Simulation summary

We ran HSE06@PBE on KYS2 in R-3m (+0.75% biaxial strain in the (0001) plane) and found that its calculated direct gap Eg,dir is 4.177 eV.